Simulation summary

Mg2InSbO6 (R3), at 600 K by r2SCAN meta-GGA -> median free path (heat carriers) 32 nm, median speed (heat carriers) 3.7 km/s, median lifetime (heat carriers) 7.4 ps
manganese iron chromium oxide (Mn2FeCr3O8) (R-3m), temp. 600 K by r2SCAN+U -> median free path (heat carriers) 58 nm, median speed (heat carriers) 3.6 km/s, median lifetime (heat carriers) 15 ps
strontium calcium copper oxide (SrCaCuO3) (C2/m), temp. 600 K by r2SCAN meta-GGA -> median free path (heat carriers) 11 nm, median speed (heat carriers) 3.4 km/s, median lifetime (heat carriers) 3.2 ps
Ni4B3 (Pnma), at 300 K by r2SCAN meta-GGA -> median free path (heat carriers) 34 nm, median speed (heat carriers) 3.5 km/s, median lifetime (heat carriers) 8.9 ps